Compound	System	Theory	Remark	Segregation energy from the same sort of site in bulk NiAl (negative if bound) (most stable site) [eV]
Cu_Al substitution at the Σ3 (112)[1-10] STGB in CsCl-type NiAl	1.24 solute atoms per nm²	RPBE	not checked against measurements	-0.31